DFT results

Task: estimate the PBEsol on rescaled r2SCAN geometries result for a free-standing [110] nanowire (d = 0.99 nm) of Os-Al compound Os2Al3 (I4/mmm, no. 139) (25 atoms per repeat, as Al15Os10, 300 K, current along the wire) (remark: not checked against measurements; partly reconstructed from the ideal cut; functionals differ widely on its moments).
Answer: Sharvin conductance 3.59 G₀, ballistic conductance per unit cross-sectional area 0.358 ×10¹⁵ S/m², bulk-normalized ballistic conductance per area 0.619 and (σ/τ)/(σ/τ)_bulk at equal constant τ 0.231

Task: estimate the DFT-r2SCAN result for the As_N–B_Ga center in α-GaN (charge +2, C1 symmetry, local vibrational mode: the 7th highest of 8, in a phonon gap) (remark: its lab check passed, but had no case like this).
Answer: harm. freq. 390 1/cm and mode wavenumber in the harmonic approximation (defect B as B-10 rather than B-11) 393 1/cm

Q: What does DFT-r2SCAN give for a periodically ordered alloy containing 1 Cr_Cu per 16 Cu lattice sites in Cu (Fm-3m, no. 225) (neutral Cu15Cr cell of symmetry Im-3m, in tension along [110], other stresses relaxed)?
A: The ε_trans (⊥ load, ⊥ [001]) at ε_axial = +1% is 0.2 %, the ε_trans (⊥ load, ⊥ [001]) at ε_axial = +2.5% is 0.4 %, the ε_trans (⊥ load, ⊥ [001]) at ε_axial = +5% is 1.0 %, the ε_trans (⊥ load, ⊥ [001]) at ε_axial = +6.2% is 1.4 %, the ε_trans (⊥ load, ⊥ [001]) at ε_axial = +7.5% is 1.8 % and the ε_trans (⊥ load, ⊥ [001]) at ε_axial = +8.1% is 2.0 %.

Task: estimate the DFT-r2SCAN result for an O atom (bonded to 2 In and 2 Zn at 1.97 to 2.16 Å) in amorphous In-Zn-O with In:Zn = 5:1 (defect-free, quenched sample 4) (remark: such values missed their lab check; a learned potential made the glass).
Answer: C_Q(¹⁷O) -1.43 MHz and electric-field-gradient (EFG) asymmetry η 0.50

Q: What does RPBE give for S trapped at a vacancy in Co (P63/mmc) (ferromagnetic, vacancies in equilibrium, under 1 bar of S2, if no compound forms) (remark: not checked against measurements)?
A: The log10 of the sulfur solubility (atoms per host atom) at 100 °C is -8.1, the log10 of the sulfur solubility (atoms per host atom) at 400 °C is -5.9 and the log10 of the sulfur solubility (atoms per host atom) at 800 °C is -4.8.

Task: estimate the DFT-HSE06 result for an O-vacancy complex with 2 N in place of 2 neighboring O, near the interface between amorphous SiO2 and the amorphous InGaZnO4 beneath it (0.3 Å into the amorphous SiO2 from interface 1) (remark: one site in one model; the defect moves or rebonds away from this site; this method missed its lab check).
Answer: Fermi contact coupling of 14N at the atom carrying the most spin, charge state +1 33.5 MHz

Q: What does DFT-r2SCAN give for a Zn atom (bonded to 4 O; 3.72 Å from the defect) at an O vacancy holding two H (charge +2; as one H on metal and a hydroxyl; the missing O was bonded to 3 In and 1 Zn; nearest metals Zn at 1.8 Å, In at 2.2 Å, In at 2.3 Å, In at 2.8 Å and In at 3.0 Å) in amorphous In-Zn oxide (In:Zn = 1:1) (remark: such values missed their lab check; a learned potential made the glass)?
A: The QCC C_Q for Zn-67 is -26.0 MHz and the electric-field-gradient (EFG) asymmetry η is 0.63.

Task: estimate the r2SCAN+rVV10 result for the reaction AsH2C(CH3)3(g) + CH3* → AsHC(CH3)3* + CH4(g) (exchange with a surface group; the molecule's H atom bonds to the surface group's C atom, and the rest of the molecule stays on the surface) at a surface In atom at the trench's edge on otherwise bare β2(2×4)-reconstructed InAs(001) surface (a neighbouring As bears H, 2.96 nm² cell) (remark: not checked against measurements).
Answer: E_a (relative to the adsorbed state) 1.31 eV, apparent activation energy (TS relative to the separated reactants) 0.34 eV and reverse activation energy from the adsorbed products 1.37 eV

Task: estimate the HSE06 on r2SCAN+rVV10 geometries result for wurtzite ZnO with Zr on 4.17% of the cation sites and compensating vacancies on 4.17% of the cation sites (stress-free, one quasi-random Zn44Zr2O48 cell, uniform polarization reversal through the layered hexagonal structure).
Answer: theoretical E_gap (at the transition state) 2.64 eV

Task: estimate the rev-vdW-DF2 result for the reaction Sc(acac)3* → Sc(CH3C(O)CHC(CH2)O)(acac)2* + H* on Al/Sc-terminated Al3Sc(111) precovered with 6.9 H per nm² (2.03 nm² cell, acac: acetylacetonate) (remark: the search may have missed a lower arrangement of the layer).
Answer: d_TS(C-H), breaking bond 1.54 Å, absolute value of the transition-state imaginary frequency, frozen slab 994 1/cm, q_ads(TS), net Bader charge -3.83 e and E_ZPE(TS) − E_ZPE(IS) -0.16 eV

Task: estimate the r2SCAN-D4//ωB97X-D3(BJ) result for the reactant complex for gas-phase abstraction from ZrF4 by SiCl3 to give ZrF3 and SiCl3F (doublet) (remark: not checked against measurements).
Answer: enthalpy relative to the separated reactants at 298 K -19.5 kJ mol⁻¹

Q: What does r2SCAN+rVV10 give for layered hexagonal AlN alloyed with Mg and Ta (25% and 12.5% of the cation sublattice, respectively), flat layers imposed (clamped to the wurtzite phase's (0001) plane at -3% biaxial strain, one quasi-random Al30Mg12Ta6N48 cell)?
A: The V per cation is 19.64 Å³, the c/a ratio is 1.492 and the mean of the two in-plane normal stresses (positive in tension) is -46.6 GPa.

Q: What does RPBE//r2SCAN+rVV10 give for the reaction Cl(g) → Cl(surface) on initially bare Si-Co-Si-trilayer-terminated CoSi2(111) after adsorption of 16.4 Cl per nm² (1.10 nm² cell) (remark: not checked against measurements; a rebuilt layer, which a real surface needn't reach; r2SCAN+rVV10's magnetism here may be an artefact)?
A: The coverage-averaged reaction energy, 0 → this coverage is -2.45 eV.

Task: estimate the DFT-PBEsol result for polar orthorhombic (Pca21) HfO2 with Sc on 6.25% of the cation sites and H on 3.12% of the anion sites (stress-free, one quasi-random Hf30Sc2O62H2 cell, uniform polarization reversal with the polar and spacer layers swapping roles) (remark: not checked against measurements; another path to the same state is lower).
Answer: polarization reversal barrier 99.9 meV per formula unit

Q: What does rev-vdW-DF2 give for the reaction CHCCHCHCC* → CCHCHCC* + CH* on Al-terminated D0₂₃-ZrAl3(110)?
A: The transition-state C–C bond length for the bond being broken is 2.32 Å, the absolute value of the transition-state imaginary frequency, frozen slab is 177 1/cm, the q_ads(TS), net Bader charge is -5.02 e and the E_ZPE(TS) − E_ZPE(IS) is -0.07 eV.

Task: estimate the DFT-r2SCAN result for Ga-substituted polar orthorhombic Hf0.25Zr0.75O2 with Ga on 12.5% of cation sites and 3.12% of the O sites vacant to compensate it (stress-free, one quasi-random Zr21Hf7Ga4O62 cell) (remark: not checked against measurements; the polar phase is strongly distorted).
Answer: mean electronic dielectric constant 4.77

Q: What does RPBE on r2SCAN geometries give for vacancy-mediated W diffusion in Ni3Si (nickel silicide) (Pm-3m, no. 221) (on Ni's site, paired with a vacancy of Ni) (remark: not checked against measurements)?
A: The vacancy–solute binding energy, positive for attraction is 0.18 eV.

Task: estimate the HSE06 on r2SCAN geometries result for an O atom (bonded to 2 In and 2 Zn; to 2 In and 1 Zn without the defect; 3.62 Å from the defect) at an O vacancy with one H 4.2 Å away (charge -1; as H on metal; the missing O was bonded to 1 In and 2 Ga; the metals nearest to the vacant site are Zn at 1.7 Å, In at 1.8 Å, In at 2.3 Å, In at 2.4 Å and Ga at 3.5 Å) in amorphous 4:1:1 indium-gallium-zinc oxide (remark: such values missed their lab check; a learned potential made the glass; metals trap two of the electrons, and in HSE06 such forms are almost never as stable as charge +1).
Answer: C_Q(¹⁷O) 4.17 MHz

Task: estimate the PBE0-D3(BJ)//ωB97X-D3(BJ) result for the gas-phase reaction SnClI3 + HI → SnI4 + HCl.
Answer: 298 K reaction enthalpy -25.3 kJ mol⁻¹

Task: estimate the PBE0-D4//rev-vdW-DF2 result for solid Fe(C11H19Si)2 (C11H19Si has SMILES CC(C)(C)[Si](C)(C)[c-]1cccc1) (molecular crystal, space group Pbcn, 4 formula units per primitive cell) (remark: the same calculation in rev-vdW-DF2 missed its lab check on differences between like compounds).
Answer: ΔE_sub (static, no vibrations) 115.4 kJ mol⁻¹, ΔH_sub(298 K) estimated as ΔE_static − 2RT 110.4 kJ mol⁻¹ and change in D4 dispersion energy on sublimation (static, gas minus crystal) 138.4 kJ mol⁻¹

Task: estimate the DFT-r2SCAN result for the Mn_Cu + C_i defect complex in Cu-Al compound CuAl2 (I4/mcm, no. 140) (θ phase structure, 96-site supercell) (remark: not checked against measurements; the functionals find different magnetic states).
Answer: binding energy E_b in the most energetically favorable arrangement identified (positive values indicate attraction) 0.430 eV

Q: What does DFT-r2SCAN give for the N_O–V_O center in m-HfO2 (on the O site with 4 Hf neighbours at a mean 2.20 Å and the O site with 4 Hf neighbours at a mean 2.20 Å, net spin 1 μB at charge 0 and 0 μB at charge -1, in a metastable form at charge 0) (remark: the host also self-traps holes; such energies were too low in their lab check)?
A: The E_em^vert (h⁺ capture, initial q = -1) is 2.33 eV and the vertical absorption energy for exciting a valence band electron to the defect at charge 0 is 4.13 eV.

Q: What does HSE06-D3(BJ)//r2SCAN+rVV10 give for the reaction SiH4(g) + Cl* → SiH3* + HCl(g) (exchange with a surface group; the two bonds swap partners) at a surface Si atom on chlorine-passivated silicon (111) surface (1.15 nm² cell) (remark: its k-points omit Γ, so the gap may be too wide)?
A: The lowest unoccupied eigenvalue of the final-state slab (E_vac = 0, any gas-phase product removed) is -4.53 eV.

Q: What does rev-vdW-DF2 give for OH* on Al/Co-terminated CoAl(110) precovered with 6.6 AlCl/nm² (0.91 nm² cell)?
A: The d(O_ads–Al_surf), shortest is 1.99 Å, the d(O_ads–Co_surf), shortest is 2.02 Å and the O–H bond length in the adsorbate is 0.98 Å.